## LaPdGaN in P4/nmm, neutral vacancy on the gallium sublattice, pure-element reservoirs, 32-atom supercell
r2SCAN+D3(BJ)-ATM results
formation energy: 2.10 eV

## Rb₂AgBiCl₆ in I4/m, sulfur dopant on a chlorine site (4-fold site), 1 out of 18
PBEsol results
ΔE_sub: 2.19 eV

## Ta2Ge in Pnma, (100) surface, 13.6 Å film
LDA results
remark: doubtful: it includes the strain energy of another functional's geometry
specific surface energy: 3.36 J/m^2

## CuAgHgSnS₂Se₂ in P1
PBEsol results
average volume per atom: 23.9 A^3/atom

## TaNiP in Pnma, (010) surface, 3.6 Å film
PBEsol results
density of states within about 0.2 eV of the Fermi energy: 0.647 states/eV per atom

## ZrMoSi in Fmmm
AM05 results
density of states within about 0.4 eV of the Fermi energy: 0.596 states/eV per atom

## Nb₃Pd₂ in I4/mmm
MS-B86bl results
density of states within about 0.2 eV of the Fermi energy: 0.773 states/eV per atom

## LiMgBN₂ in I-4m2, (100) face, film thickness 7.6 Å
HSEsol results
calculated minimum direct energy gap: 3.634 eV

## InGa2As2Sb in I-4m2, (100) surface, 4.2 Å film
PBEsol results
ionization potential (IP): 4.87 eV

## Ba₃MgY₃Se₈ in R-3m
v2-sregTM results
density of states within about 0.4 eV of the Fermi energy: 0.219 states/eV per atom

## YB₆ in Pm-3m, selenium dopant on a boron site, 1 out of 24
HISS results
remark: doubtful
density of states within about 0.4 eV of the Fermi energy: 0.114 states/eV per atom

## Hf₁₀In₃Sb₃ in P-62m, neutral carbon at an interstitial site, 32-site supercell
HSEsol results
density of states within about 0.4 eV of the Fermi energy: 0.444 states/eV per atom

## ZnRe2O8 in P-3m1, sheet, 2 layers
HSE06+D3(BJ) results
conduction band minimum below the vacuum level: 4.59 eV

## WMoS₃Se in C2/m, two-dimensional structure, 3 ML
rVV10 results
remark: doubtful
average electron effective mass: 0.54 m0

## BiNO₄ in Aem2, two-dimensional structure, 2 ML
HISS+SOC results
calculated minimum direct energy gap: 4.655 eV

## Mn₂AgAuCu₂Al₂ in P-4m2
PET-OMat-S (machine-learned potential) results
mixing energy relative to MnAuCuAl and MnAgCuAl in the F-43m structure: 0.817 meV/atom